{"compound": "Mn9CrV2O16", "space_group": "C2/m", "method": "r2SCAN", "net magnetic moment [μB/atom]": 0.5}
{"compound": "PbSrRu2O6", "space_group": "P4mm", "method": "PBE", "net magnetic moment [μB/atom]": 0.3}